crystal & space group & system & method & remark & result \\
\hline
Mg3Hf2TaN6 & C2/m & (100) surface, 19.9 Å film & r2SCAN & - & surface energy 1.34 J/m2 \\
FeSi & Pm-3m & Mn substituting for Fe, 1 in 16 & r2SCAN+rVV10 & - & substitution energy -0.32 eV \\
Li$_{3}$ClI$_{2}$ & Imm2 & Se incorporated on the I sublattice, site fraction 1/10 & HSE06 & - & calculated widest gap near the Fermi level 3.265 eV; calculated gap between filled and empty levels 1.699 eV; net spin moment of the cell 1 μB; largest spin moment on one atom 0.561 μB \\
GaAl$_{3}$N$_{3}$As & P3m1 & (11-20) surface plane, slab thickness = 4.9 Å & r2SCAN & - & mean distance to the nearest neighbour 1.916 Å; distance between the film's outermost nuclei 4.650 Å; shortest distance between two atoms 1.795 Å \\
Ir2Pt & - & (010) film, about 12 Å thick & HSEsol & - & density of states within about 0.2 eV of the Fermi level 0.744 states/eV per atom \\
La$_{2}$PdNiCu & P2$_{1}$/m & (110) surface plane, slab thickness = 14.1 Å & HSEsol & - & calculated band gap 0.00 eV \\
Ti$_{2}$Al & I4/mmm & Pb incorporated on the Al sublattice, site fraction 1/9 & HSE06 & - & substitution energy 1.12 eV \\
In5GaAl2As8 & Amm2 & - & r2SCAN & - & calculated band gap 0.67 eV \\
Zr$_{2}$Ta$_{2}$WC$_{5}$ & Cm & neutral Zr monovacancy (site 2 of 2), supercell size: 30 atoms, reference: pure elements & r2SCAN & - & formation energy 5.94 eV \\
NiTa2Se6 & C2/m & sheet, 1 layer & BEEF-vdW & - & density of states within about 0.2 eV of the Fermi level 0.192 states/eV per atom \\
RhNi3 & Pm-3m & (111) surface, 8.2 Å film & PBEsol & - & spin polarisation near the Fermi level -50.94 %; largest spin moment on one atom 0.759 μB \\
copper(II) molybdate-III & - & (100) surface plane, slab thickness = 13.9 Å & r2SCAN & not the ground state & mean distance to the nearest neighbour 1.800 Å; distance between the film's outermost nuclei 14.55 Å; shortest distance between two atoms 1.706 Å \\